Simulation summary

Task: estimate the r²SCAN with HSE06 band edges result for O on C's site in Al4CO4 in Cmc21 (in the growth that favours it most).
Answer: defect formation energy ΔHD,q (q = +1, EF = EV) -0.10 eV

Q: What does r²SCAN with HSE06 band edges give for an Al-on-Sn substitution in inverse spinel zinc orthostannate in P4122, No. 91 (in the growth limit that most favours this defect)?
A: The defect formation energy ΔHD,q (q = 0, EF = EV) is 1.81 eV.

Q: What does r²SCAN with HSE06 band edges give for La on Ba's site in BaAl2O(BO3)2 in R32 (in the growth that favours it most) (remark: further charges may be stable)?
A: The defect formation energy ΔHD,q (q = +1, EF = EV) is -2.74 eV.

Task: estimate the r²SCAN with HSE06 band edges result for Ga on Y's site in Y4Ga2O9 in P21/c (site 4e at 0.27 0.1 0.8, in the growth that favours it most) (remark: further charges may be stable).
Answer: defect formation energy ΔHD,q (q = +1, EF = EV) 0.11 eV

Q: What does r²SCAN with HSE06 band edges give for an Al antisite on the Nb site in monoclinic aluminum niobate (in the growth limit that most favours this defect)?
A: The defect formation energy ΔHD,q (q = +2, EF = EV) is 1.71 eV, the defect formation energy ΔHD,q (q = +1, EF = EV) is 1.85 eV, the defect formation energy ΔHD,q (q = -1, EF = EV) is 5.32 eV and the defect formation energy ΔHD,q (q = -2, EF = EV) is 7.92 eV.

Task: estimate the r²SCAN with HSE06 band edges result for a Cu interstitial in calcium fluoride in Pnma, No. 62 (in the growth limit that most favours this defect) (remark: further charges may be stable).
Answer: defect formation energy ΔHD,q (q = +1, EF = EV) -1.02 eV

Q: What does r²SCAN with HSE06 band edges give for an Al-on-Hf substitution in NASICON-type NaHf2(AsO4)3 (in the growth limit that most favours this defect) (remark: further charges may be stable)?
A: The defect formation energy ΔHD,q (q = 0, EF = EV) is 1.94 eV and the defect formation energy ΔHD,q (q = -1, EF = EV) is 3.65 eV.

Task: estimate the r²SCAN with HSE06 band edges result for a Zr-on-La substitution in lanthanum copper oxysulfide in P4/nmm, No. 129 (in the growth limit that most favours this defect).
Answer: defect formation energy ΔHD,q (q = +1, EF = EV) -0.08 eV

Q: What does r²SCAN with HSE06 band edges give for an Al-on-Ti substitution in zinc hexafluorotitanate in R-3, No. 148 (in the growth limit that most favours this defect) (remark: further charges may be stable)?
A: The defect formation energy ΔHD,q (q = 0, EF = EV) is 1.35 eV and the defect formation energy ΔHD,q (q = -1, EF = EV) is 3.69 eV.

Task: estimate the r²SCAN with HSE06 band edges result for a W interstitial in rhombohedral yttrium oxyfluoride (in the growth limit that most favours this defect) (remark: further charges may be stable).
Answer: defect formation energy ΔHD,q (q = +6, EF = EV) -9.35 eV, defect formation energy ΔHD,q (q = +5, EF = EV) -7.72 eV, defect formation energy ΔHD,q (q = +4, EF = EV) -6.17 eV, defect formation energy ΔHD,q (q = +3, EF = EV) -3.83 eV, defect formation energy ΔHD,q (q = +2, EF = EV) -1.22 eV and defect formation energy ΔHD,q (q = +1, EF = EV) 3.19 eV

Q: What does r²SCAN with HSE06 band edges give for a Te antisite on the W site in Ba1 O9 Te1 W2 in P21, No. 4 (2a position (0.28, 0.52, 0.26), optimal growth conditions for forming this defect)?
A: The defect formation energy ΔHD,q (q = +1, EF = EV) is -0.57 eV, the defect formation energy ΔHD,q (q = 0, EF = EV) is 0.78 eV, the defect formation energy ΔHD,q (q = -1, EF = EV) is 4.35 eV and the defect formation energy ΔHD,q (q = -2, EF = EV) is 7.16 eV.

Q: What does r²SCAN with HSE06 band edges give for a Ta-on-Zr substitution in strontium hexafluorozirconate in Cmme, No. 67 (in the growth limit that most favours this defect)?
A: The defect formation energy ΔHD,q (q = +1, EF = EV) is -5.69 eV, the defect formation energy ΔHD,q (q = 0, EF = EV) is 1.09 eV and the defect formation energy ΔHD,q (q = -1, EF = EV) is 9.15 eV.

Task: estimate the r²SCAN with HSE06 band edges result for a W-on-Ta substitution in double perovskite strontium yttrium tantalate (in the growth limit that most favours this defect) (remark: further charges may be stable).
Answer: defect formation energy ΔHD,q (q = +1, EF = EV) -3.69 eV, defect formation energy ΔHD,q (q = 0, EF = EV) 0.52 eV, defect formation energy ΔHD,q (q = -1, EF = EV) 5.22 eV, defect formation energy ΔHD,q (q = -2, EF = EV) 10.44 eV and defect formation energy ΔHD,q (q = -3, EF = EV) 16.89 eV

Q: What does r²SCAN with HSE06 band edges give for a S-on-O substitution in antifluorite lithium oxide (in the growth limit that most favours this defect)?
A: The defect formation energy ΔHD,q (q = +2, EF = EV) is 1.39 eV.

Q: What does r²SCAN with HSE06 band edges give for a Cl-on-O substitution in silver zinc phosphate in P21/c, No. 14 (4e position (0.07, 0.12, 0.19), grown under conditions most conducive to this defect)?
A: The defect formation energy ΔHD,q (q = +1, EF = EV) is 0.64 eV.

Task: estimate the r²SCAN with HSE06 band edges result for an Al-on-In substitution in CrVO4-type indium phosphate (in the growth limit that most favours this defect).
Answer: defect formation energy ΔHD,q (q = 0, EF = EV) 0.84 eV

Task: estimate the r²SCAN with HSE06 band edges result for a Ni-on-Hf substitution in ferroelectric orthorhombic hafnium oxide (in the growth limit that most favours this defect) (remark: further charges may be stable).
Answer: defect formation energy ΔHD,q (q = +2, EF = EV) 0.82 eV, defect formation energy ΔHD,q (q = +1, EF = EV) 1.75 eV, defect formation energy ΔHD,q (q = 0, EF = EV) 2.73 eV, defect formation energy ΔHD,q (q = -1, EF = EV) 4.16 eV, defect formation energy ΔHD,q (q = -2, EF = EV) 6.10 eV and defect formation energy ΔHD,q (q = -3, EF = EV) 11.22 eV

Q: What does r²SCAN with HSE06 band edges give for a vacant Ca site in Ca6 Ga1 N5 in P63/mcm, No. 193 (in the growth limit that most favours this defect)?
A: The defect formation energy ΔHD,q (q = 0, EF = EV) is 3.71 eV.

Task: estimate the r²SCAN+rVV10 with HSE06 band edges result for a Sb-on-Sn substitution in tin monoxide in Pmn21, No. 31 (in the growth limit that most favours this defect) (remark: further charges may be stable).
Answer: defect formation energy ΔHD,q (q = +1, EF = EV) -0.17 eV

Q: What does r²SCAN with HSE06 band edges give for a Ti-on-Al substitution in Al3 Ca3 Nb1 O14 Si2 in P321, No. 150 (in the growth limit that most favours this defect)?
A: The defect formation energy ΔHD,q (q = 0, EF = EV) is 0.89 eV.

Task: estimate the r²SCAN+rVV10 with HSE06 band edges result for interstitial O in CdMoTeO6 in P-421m (in the growth that favours it most).
Answer: defect formation energy ΔHD,q (q = +2, EF = EV) -0.10 eV and defect formation energy ΔHD,q (q = +1, EF = EV) 0.92 eV

Q: What does r²SCAN with HSE06 band edges give for Nb on W's site in ZnWN2 in P63/mmc (in equilibrium with the phases into which the crystal would decompose)?
A: The defect formation energy ΔHD,q (q = 0, EF = EV) is 0.38 eV and the defect formation energy ΔHD,q (q = -1, EF = EV) is 0.39 eV.

Q: What does r²SCAN with HSE06 band edges give for O vacancy in cubic Y2O3 in Ia-3 (in the growth that favours it most) (remark: further charges may be stable)?
A: The defect formation energy ΔHD,q (q = +2, EF = EV) is -6.63 eV, the defect formation energy ΔHD,q (q = +1, EF = EV) is -3.66 eV, the defect formation energy ΔHD,q (q = 0, EF = EV) is 0.53 eV, the defect formation energy ΔHD,q (q = -1, EF = EV) is 5.82 eV and the defect formation energy ΔHD,q (q = -2, EF = EV) is 11.59 eV.

Task: estimate the r²SCAN+rVV10 with HSE06 band edges result for interstitial As in Al2SbAs in I-42d (in the growth that favours it most).
Answer: defect formation energy ΔHD,q (q = +3, EF = EV) 2.82 eV